Simulation summary

compound & system & method & result \\
\hline
gaseous ReMe4 & name: tetramethylrhenium & ωB97M-V//ωB97X-D3(BJ) & Re-centred 5d character of the orbital holding the additional electron in the structurally relaxed anion 86 %; H-centred 1s character of the orbital holding the additional electron in the structurally relaxed anion 12 %; r.m.s. radius of the attached electron's orbital in the geometry-optimised anion 1.6 Å \\
gaseous Re(NMe2) & name: (dimethylamido)rhenium & ωB97M-V//ωB97X-D3(BJ) & Re-centred 5d character of the orbital holding the additional electron in the structurally relaxed anion 33 %; Re-centred 6s character of the orbital holding the additional electron in the structurally relaxed anion 21 %; N-centred 2p character of the orbital holding the additional electron in the structurally relaxed anion 12 %; N-centred 2s character of the orbital holding the additional electron in the structurally relaxed anion 6 %; residual weight of the relaxed anion's extra-electron orbital after projecting out the occupied free-atom shells 25 %; r.m.s. radius of the attached electron's orbital in the geometry-optimised anion 2.1 Å \\